We ran r2SCAN on H_O (one H on an O site) in amorphous In-Ga-Zn oxide with In:Ga:Zn = 2:1:2 (defect charge 0, H bridging two Zn at 1.64 and 1.80 Å, H to nearest O 2.85 Å) (remark: a learned potential made the glass) and found that its net atomic charge of H from Bader analysis is -0.41 e.